Calculations on the reaction O-H* + MoCl5 → O-MoCl4* + HCl at a full inhibitor layer of phenylphosphonic acid (bound by PhPO3H2 + OH* → PC6H6O3* + H2O; 3.4 per nm²) on a-SiO2 (4.1 OH/nm²) (1.45 nm² cell) with r2SCAN+rVV10 (remark: not checked against measurements; from a constrained structure, not a true saddle; one patch of a glass that a learned potential made; the slab has a lower form) yield a transition-state energy (relative to the separated reactants) of 3.56 eV, an activation barrier (from the adsorbed state) of 4.19 eV and a shift of the transition-state energy by the inhibitor (inhibited less uninhibited surface, each at its best site) of 3.98 eV.
With r2SCAN+rVV10, we obtain for the reaction [C5HF6O2]* + Ru(tmm)(CO)3 → [C5HF6O2]Ru(tmm)(CO)2* + CO (Ru(tmm)(CO)3 = tricarbonyl(trimethylenemethane)ruthenium) at a full inhibitor layer of hexafluoroacetylacetone (enol) (bound by Hhfac + NH2* → C5HO2F6* + NH3; 1.7 per nm²), less one molecule per cell, on NH2/NH-terminated amorphous Si3N4 (4.3 NH2/nm², 4.3 NH/nm²) (1.16 nm² cell) (remark: not checked against measurements; its edge-sharing tetrahedra may be unusually reactive; one patch of a glass that a learned potential made; the slab has a lower form) a transition-state energy (relative to the separated reactants) of 1.20 eV, an activation barrier (from the adsorbed state) of 1.98 eV, a reaction energy (from the separated reactants to the adsorbed products) of 0.67 eV and a reaction energy (from the separated reactants to the separated products) of 0.89 eV.
Calculations on the reaction [C5H4N]* + HfI4 → I* + [C5H4N]HfI3* at a full inhibitor layer of pyridine (bound by pyridine → C5H4N* + ½ H2; 4.7 per nm²) on clean W(110) surface (1.48 nm² cell) with rev-vdW-DF2//r2SCAN+rVV10 (remark: not checked against measurements; from a constrained structure, not a true saddle) yield a transition-state energy (relative to the separated reactants) of 1.24 eV and an activation barrier (from the adsorbed state) of 1.67 eV.
With rev-vdW-DF2//r2SCAN+rVV10, we obtain for the reaction O-[C4H12NSi]* + Hf(OtBu)4 → O-Hf(OtBu)3* + [C4H12NSi]OtBu (Hf(OtBu)4 = tetrakis(tert-butoxo)hafnium) at a full inhibitor layer of bis(dimethylamino)dimethylsilane (bound by SiMe2(NMe2)2 + H* → SiC4H12N* + C2H7N; 1.7 per nm²) on a-HfO2 (6.7 OH/nm²) (1.19 nm² cell) (remark: not checked against measurements; from a constrained structure, not a true saddle; one patch of a glass that a learned potential made) a transition-state energy (relative to the separated reactants) of 1.66 eV.
Calculations on the reaction [C4H10O3P]H* + RuCp2 → [C4H10O3P]Ru(C5H5)* + CpH (RuCp2 = bis(cyclopentadienyl)ruthenium) at a full inhibitor layer of butylphosphonic acid (bound by BuPO3H2 → PC4H10O3* + ½ H2; 5.7 per nm²) on bare Ru(0001) (1.57 nm² cell) with optB88-vdW//r2SCAN+rVV10 (remark: not checked against measurements; from a constrained structure, not a true saddle; the reference layer relaxed to a lower form) yield a transition-state energy (relative to the separated reactants) of 7.24 eV and an activation barrier (from the adsorbed state) of 7.96 eV.
Calculations on the reaction [C6H6N]* + MoCp2H2 → H* + [C6H6N]MoH(C5H5)2 (MoCp2H2 = bis(cyclopentadienyl)dihydridomolybdenum) at a full inhibitor layer of aniline (bound by aniline + OH* → C6H6N* + H2O; 4.5 per nm²), less one molecule per cell, on amorphous Al2O3 with 7.2 OH per nm² (1.11 nm² cell) with r2SCAN+rVV10 (remark: not checked against measurements; from a constrained structure, not a true saddle; one patch of a glass that a learned potential made; the slab has a lower form) yield a transition-state energy (relative to the separated reactants) of 2.43 eV and an activation barrier (from the adsorbed state) of 3.11 eV.